formula & space group & case & theory & remark & result \\
\hline
Ga$_4$Cu$_2$NiSr & R-3m, No. 166 & (10-10) face, slab thickness = 3.6 Å & AM05 & doubtful: it includes the strain energy of another functional's geometry & surface energy σ 1.27 J/m2 \\
Zn$_4$Ni$_2$Y & P4$_2$/mnm, No. 136 & (001) face, slab thickness = 8.0 Å & DFT-LDA & - & DOS within ~0.2 eV of E$_F$ 0.527 states/eV per atom \\
ZnCuHf$_4$ & P4/mcc, No. 124 & - & r2SCAN meta-GGA & - & lattice parameter a 6.797 angstrom; cell length c 4.882 angstrom; ρ$_{calc}$ 12.41 g/cc; mean nearest-neighbour (NN) spacing 2.696 angstrom; shortest interatomic distance d$_{min}$ 2.441 angstrom \\
SnPb$_3$O$_6$ & R-3, No. 148 & - & DFT-LDA & - & directional harmonic mean hole mass ⟨1/m$_h$*⟩⁻¹ 1.200 m0 \\
SiGe & C2, No. 5 & (100) face, 12.3 Å film with H-terminated surfaces & DFT (PBEsol) & - & ionization potential (IP) 4.77 eV \\
titanium trialuminide (TiAl$_3$) & I4/mmm, No. 139 & gold incorporated on the aluminum sublattice (Au$_{Al}$) (site 5 of 5), dopant: Au, 2.08% & r2SCAN meta-GGA & - & DOS within ~0.4 eV of E$_F$ 0.380 states/eV per atom \\
MgCd2Hg4Te7 & P1 & Al substituting for Cd (site 2 of 2), 1 in 4 & r²SCAN+SOC & doubtful: it includes the strain energy of another functional's geometry & ΔE$_{sub}$ 0.66 eV \\
Ru$_3$Ta$_2$La & P4/mmm, No. 123 & - & HSE06 hybrid DFT & doubtful: it includes the strain energy of another functional's geometry & formation energy -0.50 eV atom⁻¹ \\
Ga2Al3AsSb4 & Cm & (010) surface, 4.3 Å film & HSE06 hybrid DFT & - & mean nearest-neighbour (NN) spacing 2.532 angstrom; slab thickness d between the centres of the outermost atoms 2.956 angstrom; shortest interatomic distance d$_{min}$ 2.400 angstrom \\
TiZr$_3$HfN$_5$ & I4mm, No. 107 & - & r2SCAN meta-GGA & - & formation energy -1.90 eV atom⁻¹ \\
CoO$_8$Cl$_2$ & - & sulfur incorporated on the chlorine sublattice (S$_{Cl}$) in a sheet, sublattice concentration 1/6 & DFT (PBEsol) & doubtful & WF 7.15 eV \\
Zn$_2$HgCdTe$_4$ & Amm2, No. 38 & neutral tellurium-site vacancy (V$_{Te}$) (next to 1 Cd, 1 Hg and 2 Zn), 32-site supercell, all Δμ = 0 relative to the elemental phases & PET-OMat-S (machine-learned potential) & - & E$_f$ 1.58 eV \\
RuCs$_4$O$_4$ & I4/m, No. 87 & - & HISS & not the ground state & computed energy band gap 2.77 eV \\
Y8C3NS4 & R-3m & Cl substituting for S (site 2 of 2), 1 in 8 & HSE06 hybrid DFT & doubtful & ΔE$_{sub}$ 0.86 eV \\
Ga$_2$Zn$_2$YSr & P-3m1, No. 164 & - & HISS & - & DOS within ~0.2 eV of E$_F$ 0.311 states/eV per atom \\
RbAgS3 & C2/c & - & HSE06 hybrid DFT & - & lattice parameter a 6.333 angstrom; b 12.82 angstrom; cell length c 7.591 angstrom; ρ$_{calc}$ 3.251 g/cc; mean nearest-neighbour (NN) spacing 2.399 angstrom; conventional unit cell angle β 106.3 deg \\